Calculated properties

| Compound | Case | Method | Remark | Result |
|---|---|---|---|---|
| an isolated pair of neutral Ca and Rb atoms | lowest electronic state found, head-on collision, by centre-of-mass energy | scalar-relativistic Hartree-Fock | not checked against measurements | turning-point distance for a collision energy of 1000 eV 0.552 Å; turning-point distance for a collision energy of 3000 eV 0.3794 Å |
| neutral K atom interacting with a neutral V atom in vacuum | collision: head-on, energy: CM frame, electronic state: lowest found | scalar-relativistic r2SCAN | not checked against measurements; r2SCAN's free V atom has a configuration that isn't the lowest in CCSD(T) | turning-point distance for a collision energy of 1 eV 2.107 Å; turning-point distance for a collision energy of 3 eV 1.819 Å; turning-point distance for a collision energy of 10 eV 1.516 Å; turning-point distance for a collision energy of 30 eV 1.242 Å; turning-point distance for a collision energy of 100 eV 0.940 Å; turning-point distance for a collision energy of 300 eV 0.709 Å |
| neutral Nb atom interacting with a neutral Hg atom in vacuum | collision: head-on, energy: CM frame, electronic state: lowest found | scalar-relativistic Hartree-Fock | not checked against measurements | turning-point distance for a collision energy of 1000 eV 0.736 Å; turning-point distance for a collision energy of 3000 eV 0.536 Å |
| neutral Li atom interacting with a neutral Mo atom in vacuum | collision: head-on, energy: CM frame, electronic state: lowest found | scalar-relativistic r2SCAN | not checked against measurements | turning-point distance for a collision energy of 1 eV 1.902 Å; turning-point distance for a collision energy of 3 eV 1.641 Å; turning-point distance for a collision energy of 10 eV 1.254 Å; turning-point distance for a collision energy of 30 eV 0.983 Å; turning-point distance for a collision energy of 100 eV 0.713 Å; turning-point distance for a collision energy of 300 eV 0.501 Å |